DFT results

Crystal	System	Theory	Remark	ΔEB(Zn 1s, initial state) with respect to the pristine-film Zn average [eV]	Zn 1s BE shift (initial state only, same atom, defective minus pristine) [eV]
amorphous InGaZnO4 of low density (5.24 g/cm³)	Zn atom (bonded to 5 O; 2.62 Å from the defect) at interstitial H (charge -1; as a hydroxyl; nearest metals Zn at 2.6 Å, In at 2.7 Å, In at 2.7 Å, Ga at 3.0 Å and Ga at 3.3 Å)	r²SCAN	not checked against measurements; a learned potential made the glass; metals trap two of the electrons, and in HSE06 such forms are almost never as stable as charge +1; includes a lasting rearrangement of the glass; without the cell's charged background, about 0.2 eV higher per unit of positive charge; with the core hole its sign may differ	0.35	0.38